HSE06+D3(BJ) predicts that a neutral S vacancy (site 2 of 5) in Sn4PtS10 in P-3m1 (45-atom cell, from the pure elements) (remark: doubtful: it includes the strain energy of another functional's geometry) has an energy of formation of 2.1 eV.
HSE06 gives a neutral Te vacancy ($\mathrm{V_{Te}}$) (site 1 of 5) in monoclinic Sn$_2$Ge$_5$Se$_2$Te$_5$ in Cm (relative to the pure elements, supercell of 42 atoms) (remark: doubtful: it includes the strain energy of another functional's geometry) an energy of formation of 2.2 eV.
r²SCAN predicts that a neutral vanadium-on-Mo antisite (site 1 of 3) in tetragonal TaVMo$_6$ in P4/mmm (relative to the pure elements, supercell of 32 atoms) has an energy of formation of -0.2 eV.
r²SCAN gives a neutral Cu interstitial in Pb5STe4 in C2/m (30-atom cell, from the pure elements) an energy of formation of 1.3 eV.
PET-OMat-S (machine-learned potential) predicts that a neutral Ga vacancy in BaGa2B2O7 in Cmcm (24-atom cell, from the pure elements) has an energy of formation of 9.5 eV.
r²SCAN predicts that a neutral Mg vacancy in MgPt2Ga in P63/mmc (32-atom cell, from the pure elements) (remark: doubtful) has an energy of formation of 3.1 eV.
r²SCAN+SOC predicts that a neutral S vacancy (next to 1 Bi and 5 Sr) in Sr3BiS4 in I4/mmm (32-atom cell, from the pure elements) (remark: doubtful: it includes the strain energy of another functional's geometry) has an energy of formation of 3.3 eV.
AM05 gives a neutral Sb vacancy ($\mathrm{V_{Sb}}$) in orthorhombic MnSnSb$_2$O$_8$ in Cmmm (relative to the pure elements, supercell of 24 atoms) (remark: not the ground state; doubtful: it includes the strain energy of another functional's geometry) an energy of formation of 5.2 eV.